DFT results

compound; symmetry; case; theory; remark; ionization potential [eV]; expt.
BiSeBr; Pnma; (001) surface, ending in Br over Bi, from the bulk band edges; HSE; -; 7.0; -
Hg3BeS4; I-42m; (110) face, S-terminated, with 2 Hg beneath, from the bulk band edges; HSE; -; 6.4; -
K3Zr(SO4)F5·H2O; P21/c; (021) face, terminated by H (out of K2FH), with O (out of OF), K, H, F (out of OF), OF, KOF, OF, K2F (out of K2FH) and S beneath, from the bulk band edges; r²SCAN; -; 6.8; -
Ba(N3)2 (barium azide); P21/m; (001) face, N-terminated, with N, N and Ba beneath, from the bulk band edges; r²SCAN; -; 6.2; -
Ag2GeTe3; Cc; (11-1) face, Te-terminated, with Te and AgGe beneath, from the bulk band edges; r2SCAN+rVV10; -; 4.9; -
NaLaNiWO6; P21/m; (010) face, terminated by a half layer of O, with NaLaNiWO2 beneath, from the bulk band edges; r2SCAN+U; -; 6.8; -
SrSiN2; P21/c; (100) face, Sr-terminated, with 2 N beneath, from the bulk band edges; HSE; -; 2.7; -
high-temperature monoclinic bismuth phosphate; -; (010) face, O-terminated, with BiPO2 beneath, from the bulk band edges; r²SCAN; -; 7.8; -
trirutile magnesium antimonate; -; (100) face, terminated by 3 O, with MgSb2 beneath, from the bulk band edges; HSE; -; 9.5; -
rock salt germanium telluride; -; (110) face, terminated by a half layer of GeTe, with GeTe beneath, from the bulk band edges; HSE; -; 4.4; -
YMoN3; C2/c; (001) surface, ending in N over 2 N, from the bulk band edges; r²SCAN; -; 6.8; -
MoO3 (molybdenum trioxide); R3c; (11-20) face, terminated by a half layer of O, with a half layer of O and O beneath, from the bulk band edges; r²SCAN; -; 9.0; MoO3 (Pnma): ionisation energy = 9.5 eV
pyrochlore Nd2Pt2O7; -; (331) face, O-terminated, with 2 Pt (out of NdPt3), O and O beneath, from the bulk band edges; HSE; 4f levels left out; 6.3; -
Ag2CuAsS4; I-4; (110) face, S-terminated, with AgAs beneath, from the bulk band edges; HSE; -; 6.5; -
C8H4O4Sn; C2; (10-1) face, O-terminated, with HO beneath, from the bulk band edges; r2SCAN+rVV10; -; 6.5; -
Cd5TeS4; R3m; (11-20) face, Cd5TeS4-terminated, with Cd5TeS4 beneath, from the bulk band edges; HSE; -; 5.2; -
AgInTeSe; I212121; (101) face, Ag-terminated, with Se beneath, from the bulk band edges; HSE; -; 5.7; -
CuRhSnS4; Imma; (001) surface, ending in Cu over Rh2S4, from the bulk band edges; r²SCAN; -; 5.5; -
CaAg2ZrF8; I-4; (112) face, terminated by 3 F, with CaAg2ZrF beneath, from the bulk band edges; r²SCAN; -; 6.8; -
BaSrSn; Pnma; (101) surface, ending in BaSn over Ba, from the bulk band edges; r²SCAN; -; 2.6; -
Sc2V2O7; P-1; (100) face, terminated by a half layer of O, with O and V beneath, from the bulk band edges; r2SCAN+U; -; 5.8; -
Y2Ge2O7 (yttrium pyrogermanate); P43212; (100) face, terminated by O (out of YGeO2), with a half layer of O, a half layer of O, YGeO (out of YGeO2) and Y beneath, from the bulk band edges; HSE; -; 8.8; -
C2H10Ga2Ge4N2O12; P-1; (1-20) face, terminated by 2 O, with 2 H beneath, from the bulk band edges; r2SCAN+rVV10; -; 7.7; -
HgGa4Sb4Te; R3m; (0001) face, terminated by a half layer of Hg, with Te beneath, from the bulk band edges; r2SCAN+rVV10; -; 4.7; -
Ge3SeS2; P21/m; (001) face, S-terminated, with Ge beneath, from the bulk band edges; HSE; -; 5.3; -
6H-zinc selenide; P63mc; (10-10) face, ZnSe-terminated, with ZnSe beneath, from the bulk band edges; r²SCAN; -; 6.2; ZnSe (F-43m): ionisation energy = 6.7 eV (approximate value)
PdAu2F8; P21/c; (010) face, F-terminated, with Au beneath, from the bulk band edges; HSE; -; 10.2; -
BaCa2Te3; P-3m1; (10-10) face, terminated by a half layer of BaTe, with CaTe beneath, from the bulk band edges; r2SCAN+rVV10; -; 4.4; -
Mg4P6N12Se; I-43m; (211) face, terminated by a half layer of N, with N beneath, from the bulk band edges; HSE; -; 7.1; -
PbZrO3; Pbam; (010) surface, ending in 2 O over O, from the bulk band edges; HSE; -; 5.9; -
TbFeO3 (terbium orthoferrite); Pnma; (001) face, terminated by 2 O, with O beneath, from the bulk band edges; r2SCAN+U; 4f levels left out; 5.9; -
10H-silicon carbide; P3m1; (11-20) face, SiC-terminated, with SiC beneath, from the bulk band edges; HSE; -; 6.5; SiC (cubic, F-43m): ionisation energy = 7 eV (photoemission threshold)